Crystal	Space group	System	Functional	Remark	Result
TiN	Fm-3m, no. 225	V replacing Ti at the peak of the γ-surface path for a 1/2[1-10] displacement on (110)	RPBE on r2SCAN geometries	not checked against measurements; this method finds another magnetic state	segregation energy at the site closest to the fault plane (negative = bound) -0.238 eV
InGaZnO4 (amorphous, low density, 5.24 g/cm³)	-	In atom (bonded to 6 O; 3.86 Å from the defect) at an O vacancy holding one H (charge -1; as H on metal; the missing O was bonded to 2 In and 1 Ga; nearest metals Ga at 1.8 Å, In at 2.2 Å, In at 2.5 Å, Ga at 3.2 Å and In at 3.5 Å)	LAK on r2SCAN geometries	such values missed their lab check, which had only other elements; a learned potential made the glass; metals trap two of the electrons, and in HSE06 such forms are almost never as stable as charge +1; includes a lasting rearrangement of the glass	C_Q(¹¹⁵In) -139 MHz
gas-phase ion-pair formation e⁻ + GaH2(NMe3) → GaH(NMe3)⁺ + H⁻ + e⁻	-	-	B2GP-PLYP-D3(BJ)//ωB97X-D3(BJ)	not checked against measurements	thermodynamic threshold (T = 0 K) 8.02 eV
Zn-O bond cleavage in Zn(OH)(H2O)2-OGa(OH)2(H2O) (a cluster model for In, Ga, Zn or Sn oxides such as IGZO or ITO) by aqueous HCl	-	with 3 extra waters treated explicitly, 1 mol L⁻¹ preassembled etchant, metal first coordinates the incoming group	LC-ωPBE-D3(BJ)/SMD//B3LYP-D4	this method missed its lab check; includes the metal's uptake of water; the metal may hold too few waters; forms with a further bridge, which can be much lower, were left out	Gibbs free energy of the reactant complex relative to the separated reactants at 25 °C -59.2 kJ mol⁻¹; relative Gibbs energy of TS1 (Zn-Cl formation, 25 °C, separated reactants taken as zero) -45.6 kJ mol⁻¹; ΔG(INT) relative to isolated reactants (bond unbroken, new metal-bound group other than H₂O, T = 25 °C) -79.5 kJ mol⁻¹; free energy of the second transition state (Zn–O bond breaking) relative to the isolated reactants at 25 °C -51.6 kJ mol⁻¹; ΔG_PC relative to isolated reactants (T = 25 °C) -71.2 kJ mol⁻¹
amorphous 2:2:1 indium-gallium-zinc oxide	-	In atom (bonded to 6 O; to 5 O without the defect; 2.92 Å from the defect) at interstitial H (charge -1; as a hydroxyl; nearest metals Ga at 2.7 Å, Zn at 2.7 Å, In at 2.9 Å, In at 2.9 Å and In at 3.1 Å)	DFT (r2SCAN)	such values missed their lab check, which had only other elements; a learned potential made the glass; metals trap two of the electrons, and in HSE06 such forms are almost never as stable as charge +1	C_Q(¹¹⁵In) -233 MHz; EFG asymmetry parameter η 0.60
Si(001)-(2×1)-H surface, one C atom located just below the surface reaction site	-	reaction BH3(g) + H* → BH2* + H2(g) (exchange with a surface group; the two bonds swap partners) at a surface Si atom, surface cell area 2.36 nm²	HSE06-D3(BJ)//r2SCAN+rVV10	not checked against measurements; a barrierless path may exist; a higher saddle may lie on the way; the saddle covers only a later part of the step; the saddle may be that of another motion	activation energy from the start of the reaction path 0.49 eV; transition-state energy relative to the separated reactants -0.13 eV; reverse barrier from the adsorbed products 0.16 eV
bare (110)-oriented molybdenum surface	-	surface Mo atom (bonded to 10 Mo, and to C and O of the adsorbate; level with the adsorbate-free surface's top heavy atom; one of 2 alike) beside intact adsorbed CoCp(CO)2, coverage 0.89 × 10¹⁴ cm⁻²	PBEsol ΔSCF on r2SCAN+rVV10 geometries	its lab check passed, but had no case like this	Mo 3d5/2 binding energy (referenced to the Fermi level, calibrated to one measured line) 227.90 eV; Mo 3d5/2 chemical shift referenced to the substrate's own Mo 3d5/2 line 0.01 eV
the gas-phase reaction CrO2Br2 → CrO2Br + Br	-	-	a collision-limit estimate on ωB97M-V//PBE0-D3(BJ)	not checked against measurements; unsure, as CCSD(T) disagrees	common logarithm of an upper bound on the high-pressure-limit rate constant in s⁻¹ at 200 °C -4.7; common logarithm of an upper bound on the high-pressure-limit rate constant in s⁻¹ at 300 °C -0.9; common logarithm of an upper bound on the high-pressure-limit rate constant in s⁻¹ at 400 °C 1.8